Computed values

According to RPBE, Cu substituting for Co at the coincidence interface of Si-terminated CoSi2(111) with β-Si3N4(0001) (areal solute density 1/0.49 nm⁻², commensurate 4:1 surface cells, θ = 0°, ε(Si3N4) = -1.2%, -1.2%) (remark: not checked against measurements; an idealized interface, with no sites tried inside the Si3N4) has a segregation energy from a substitutional site in bulk CoSi2 (negative if bound) (most stable site) of -0.46 eV.

At the RPBE level, Al substituted for Co at the Σ3 (112)[1-10] STGB in cubic fluorite-type CoSi2 (solute concentration at the boundary of 1 atom/1.04 nm²) (remark: not checked against measurements) shows a segregation energy from a substitutional site in bulk CoSi2 (negative if bound) (most stable site) of -0.56 eV.

According to r2SCAN, Cu on an interfacial Si site (coincidence interface, Si-terminated CoSi2(111) / Ta-terminated WC-type TaN(0001)) (areal solute density 1/0.86 nm⁻², commensurate 7:12 surface cells, θ = 10.9°, ε(TaN) = -2.2%, -2.2%) (remark: not checked against measurements; an idealized interface, with no sites tried inside the TaN) has a segregation energy from a substitutional site in bulk CoSi2 (negative if bound) (most stable site) of -0.73 eV.

At the r2SCAN level, B on an interfacial Si site (coincidence interface, Si-terminated CoSi2(111) / Ru(0001)) (substituting on the most compressed Si site, one solute atom per 0.86 nm², matched at 7:13 surface cells, rotated by 5.2°, Ru strained by 2% and 2%) (remark: not checked against measurements; an idealized interface, with no sites tried inside the Ru) shows a segregation energy from a substitutional site in bulk CoSi2 (negative if bound) of -0.86 eV.